compound, symmetry, case, method, remark, result
Y₄Zr₂C₅N, "Cm, monoclinic", -, DFT (r2SCAN), -, electronic density of states near the Fermi level (within about 0.4 eV) 0.514 states/eV per atom; highest Gamma-point phonon wavenumber of the calculated cell 578.3 cm^-1; enthalpy of mixing ΔH_mix from the P3̄m1 end members Y₂ZrN₃ and Y₂ZrC₃ 2.195 meV/atom
TaWN, P4/nmm, -, DFT (LDA), -, volume per atom 12.0 Å³/atom
Zn4S2SeTe, R3m, -, Stillinger-Weber (force field), -, G_H 36.09 GPa; VRH Young's modulus 96.45 GPa; elastic modulus C11 170.2 GPa; elastic modulus C12 82.84 GPa; elastic modulus C13 64.44 GPa; elastic modulus C33 132.0 GPa
Cs4InF5, I4, -, PET-MAD-S 1.6 (machine-learned potential), without LO-TO splitting, highest optical phonon frequency at Γ 338 cm^-1
Hf₂InN, "R3̄m, rhombohedral", -, DFT-PBEsol, -, compression modulus 154 GPa
Sc₂RuIr, "P4/mmm, tetragonal", -, hybrid DFT (HSE06), -, electronic density of states near the Fermi level (within about 0.4 eV) 0.355 states/eV per atom
RbBa₂TaO₅, "Immm, orthorhombic", -1.6% equibiaxial strain in (010), DFT (r2SCAN), -, strain energy per atom 6.033 meV/atom; half-trace of the in-plane stress tensor (compression negative) -3.464 GPa
Na2HgSiS2Se2, Fmm2, -, hybrid DFT (HSE06), -, electron band mass 0.22 m_0